r²SCAN predicts that the Sc-H pair ($\mathrm{Sc_{Al}}$–$\mathrm{H_{i}}$) in aluminum nitride (AlN) (q = +1, point group Cs) has a d(H–N) at the defect of 1.028 Å, a d(H···N) from the defect H to the closest acceptor it faces of 2.141 Å and a net μ$_{spin}$ of 0 μB.
HSE06 gives Ta on the Y site in trigonal yttrium oxyfluoride a shortest Ta–O separation, defect charge -2 of 2.01 Å, a displacement of Ta from the lattice site in charge state -2 of 0.99 Å, a shortest Ta–O separation, defect charge -3 of 1.96 Å and a displacement of Ta from the lattice site in charge state -3 of 0.72 Å.